Simulation summary

Crystal	System	Functional	Remark	Result
diffusion of B along the (10-12)[1-210] symmetric tilt GB in hcp Ru	-	DFT-PBEsol	the same calculation in r2SCAN missed its lab check	energy of the substitutional B above the most stable state of B there 0.26 eV; energy of the interstitial B above the most stable state of B there 0.00 eV
B diffusion along the coincidence interface of Mo(110) with β-Si3N4(0001)	matched at 15:2 surface cells, rotated by 19.5°, Si3N4 strained by 3.6% and 1.5%	DFT-r2SCAN	this method missed its lab check; an idealized interface	energy of the substitutional B above the most stable state of B there 0.68 eV
B diffusion along the Σ3 (110) twist grain boundary in bcc Mo	-	RPBE	the same calculation in r2SCAN missed its lab check	energy of the substitutional B above the most stable state of B there 1.03 eV; energy of the interstitial B above the most stable state of B there 0.00 eV
B diffusion along the coincidence interface of W(001) with TiN(001)	8:9 lattice match, 45° rotation, strains of -0.2% and -0.2% in TiN	DFT-r2SCAN	this method missed its lab check; an idealized interface	energy of the substitutional B above the most stable state of B there 0.95 eV; energy of the interstitial B above the most stable state of B there 0.00 eV